Calculated properties

bare Pd(111), O atom (in ClMoO2; bonded to Mo) of the adsorbed product of the step MoO2Cl2 → MoO2Cl* + Cl*, coverage 0.95 per nm² by PBEsol ΔSCF on r2SCAN+rVV10 geometries (remark: not checked against measurements; the product may have lower forms) → O 1s core-electron binding energy shift (ΔCEBE) relative to O bound to Mo in an isolated MoO2Cl2 molecule once the adsorbate-free substrate's work function is added -3.41 eV
bare amorphous InGaZnO4, O atom (bonded to H and C, and to Zn of the surface; donating an H bond to O) of intact adsorbed iPrOH, coverage 0.86 per nm² by PBEsol ΔSCF on r2SCAN+rVV10 geometries (remark: not checked against measurements; one small patch, and a learned potential made the glass) → core-level O 1s binding-energy shift (relative to O bonded to H and C in gaseous iPrOH) 0.10 eV
bixbyite In2O3, point defect Na_In, charge 0, on the In site with 6 O at 2.13 to 2.23 Å, atom: O with 1 O at 1.51 Å, 1 Na at 2.22 Å and 2 In at 2.29 to 2.32 Å, 2.2 Å from the defect by HSE06 ΔSCF on r2SCAN geometries (remark: such values missed their lab check) → O 1s core-level shift (CLS) referenced to the ideal bulk crystal 1.95 eV
Mo(110)-(2×1) with 0.5 ML of O in threefold hollow sites, O atom (in C6H15O3Si; bonded to C and Si; one of 2 alike) of reacted Si(OEt)4 (split into C6H15O3Si (on Mo and O) and C2H5O (on Mo)), coverage 0.89 per nm² by r2SCAN ΔSCF on r2SCAN+rVV10 geometries (remark: not checked against measurements; other products may be lower; the hole is probably overscreened in this small cell) → core-level O 1s binding-energy shift (relative to O bonded to C and Si in gaseous Si(OEt)4, after adding the adsorbate-free surface's work function) 0.10 eV, final-state (screening) part of the O 1s shift (relative to O bonded to C and Si in gaseous Si(OEt)4, after adding the adsorbate-free surface's work function) -1.47 eV